Simulation summary

Task: estimate the DD-PBE0 on HSE06 geometries result for the complex formed by the B vacancy and Be replacing B in h-BN (at the measured lattice, charge -1, spin 1/2, about C1 symmetry, nucleus: Be with 3 N at 1.58 to 1.75 Å, part of the defect, 2.77 Å from the atom with the most spin).
Answer: ⁹Be isotropic hyperfine interaction constant a 0.10 MHz, axial hyperfine constant (A∥ − a_iso)/2 of the ⁹Be nucleus -0.46 MHz, quadrupole interaction constant eQV_zz/h for ⁹Be 1.98 MHz and atomic spin population (Voronoi partitioning) 0.000 electrons

Q: What does HSE06 give for Be on C's site next to O on C's site in C (Fd-3m) (charge +1, spin 1/2, about Cs symmetry, nucleus: Be with 3 C at 1.63 to 1.75 Å and 1 O at 1.64 Å, part of the defect, 1.75 Å from the atom with the most spin)?
A: The ⁹Be isotropic hyperfine interaction constant a is 3.68 MHz, the axial hyperfine constant (A∥ − a_iso)/2 of the ⁹Be nucleus is -3.93 MHz, the quadrupole interaction constant eQV_zz/h for ⁹Be is -2.03 MHz, the quadrupolar asymmetry parameter ηQ is 0.44, the atomic spin population (Voronoi partitioning) is 0.114 electrons and the Ns↑ − Ns↓ in the atom's PAW sphere is -0.001 electrons.